DFT results

Ga2AlPAs2 [No. 156] (+2.4% uniaxial strain along [0001], other dimensions held) was studied in GLLB-SC, where its theoretical lowest direct band-gap energy E_dir equals 1.271 eV. LiAlI4 [P-4m2] was studied in PET-OMat-S+D3(BJ) (machine-learned potential) (remark: without LO-TO splitting), where its top zone-centre optical mode equals 320 cm-1. LiCu2 [No. 164] was studied in PBEsol, where its θ_D from elastic constants equals 355.0 K. Within LAK, InAl2P2As [No. 156] is found to have an E_f of -0.57 eV/atom. Cu2InAlSe4 [No. 164] was studied in PBEsol+D3, where its hole conductivity effective mass (directional harmonic mean) equals 0.549 m_0. SnPtS4 [P2/m] (-2.25% biaxial strain in the (001) plane) was studied in LDA (remark: without LO-TO splitting), where its top zone-centre optical mode equals 348 cm-1. Within MACE-MPA-0 (machine-learned potential), HfMn4Al8 [No. 139] is found to have an elastic stiffness coefficient c44 of 66.12 GPa. Sr2TiLaO6 [Fm-3m] was studied in MACE-MPA-0 (machine-learned potential) (remark: without LO-TO splitting), where its top zone-centre optical mode equals 717 cm-1. Within PBE+U, rhombohedral BiFeO3 (+2.4% biaxial strain in the (0001) plane) is found to have a theoretical electronic band gap of 1.98 eV. Within PBEsol, Pb2Hg3S5 [No. 119] (-3% biaxial strain in the (001) plane) is found to have a lattice parameter a of 4.145 Å, a cell length c of 32.83 Å, a ρ of 6.928 g/cc, a mean nearest-neighbor separation of 2.622 Å, a minimum first-shell distance around Hg of 2.546 Å and a longest Hg bond length in the first coordination shell of 2.548 Å. Within r2SCAN, Sr3Mn2O8 [No. 166] is found to have a theoretical electronic band gap of 1.57 eV. NiW2 [No. 225] was studied in PBEsol, where its ρ equals 15.18 g/cc, its mean nearest-neighbor separation equals 2.474 Å, its lattice parameter a equals 5.714 Å and its mean bond length between the W site and its 4 nearest neighbours equals 2.474 Å. Within PBE, Pb2MnHgO4 [No. 123] is found to have an E_f of -1.11 eV/atom. Within WC, WMoN2 [No. 26] is found to have a V/N of 10.0 A^3/atom. Within r2SCAN, La3Ti2ScO9 [No. 123] is found to have a density of states within about 0.4 eV of the Fermi energy of 0.399 states/eV per atom. V4S7Se [R3m] was studied in PET-OMat-S (machine-learned potential), where its G_VRH equals 24.61 GPa, its Young's modulus (Voigt–Reuss–Hill average) equals 62.58 GPa, its elastic stiffness coefficient c11 equals 73.35 GPa, its elastic stiffness coefficient c12 equals 35.73 GPa, its elastic stiffness coefficient c13 equals 25.61 GPa and its elastic stiffness coefficient c33 equals 90.32 GPa. Mg3CdO4 [No. 221] was studied in GW (G₀W₀@PBE), where its theoretical electronic band gap equals 2.83 eV. Within PBE, Mg2Cd2Zn3O7 [R3m] (-1.2% biaxial strain in the (0001) plane) is found to have a V/N of 13.4 A^3/atom. Within r2SCAN, Mn3ZnTe4 [No. 215] (on the lattice of ZnCd3Te4) (remark: doubtful) is found to have a theoretical electronic band gap of 0.70 eV. Cs3Mn2O4 [No. 70] was studied in PBE+U, where its E_f equals -1.62 eV/atom. CoIr [No. 129] (P4/nmm order with 17% unlike pairs) was studied in PW91, where its density of states within about 0.4 eV of the Fermi energy equals 1.234 states/eV per atom, its spin polarisation near the Fermi level equals -32.84 % and its highest spin moment of any atom equals 1.781 μ_B. Within PBE, Na2TaNbO6 [R3] (+0.75% biaxial strain in the (0001) plane) is found to have a frequency of the lowest Γ-point optical mode (negative values denote imaginary frequencies) of 134.1 cm-1. Within PBE, Sc4AlN5 [No. 166] is found to have a V/N of 10.9 A^3/atom. Within PBE, SnSiGe2 [R-3m] (+1.5% biaxial strain in the (0001) plane) is found to have a lattice parameter a of 4.211 Å, a cell length c of 41.31 Å, a ρ of 4.588 g/cc, a mean nearest-neighbor separation of 2.529 Å, a minimum first-shell distance around Ge of 2.444 Å and a longest Ge bond length in the first coordination shell of 2.675 Å. GaAlN2 [C2/m] was studied in PBEsol, where its E_f equals -0.89 eV/atom. Mo2RhNiAl4 [No. 166] (at 12 GPa) was studied in WC, where its theoretical electronic band gap equals 0.00 eV. Within r2SCAN, CsHgAs3O6 [No. 146] is found to have a hole conductivity effective mass (directional harmonic mean) of 0.933 m_0. Within PBE, a nanosheet of Sc2Te3 (-2% uniaxial strain along a shortest lattice vector) is found to have an EA of 4.74 eV. Cr2RuB2 [No. 63] was studied in PBE, where its V/N equals 9.6 A^3/atom. Within PET-OMat-S (machine-learned potential), Hf3NbN4 [C2/m] (+2.4% biaxial strain in the (010) plane) is found to have an energy difference ΔE with respect to the unstrained lattice of 18.58 meV atom⁻¹ and an avg. in-plane stress (+ = tension) of 10.54 GPa. RhGe [No. 194] was studied in PET-OMat-S (machine-learned potential), where its ΔE (vs. Pm-3m phase) equals -173.4 meV atom⁻¹. Within PBE, GeSi2O6 [No. 5] (+1% uniaxial strain along [001]) is found to have a longest Ge bond length in the first coordination shell of 1.757 Å and an average transverse strain of -0.214 %.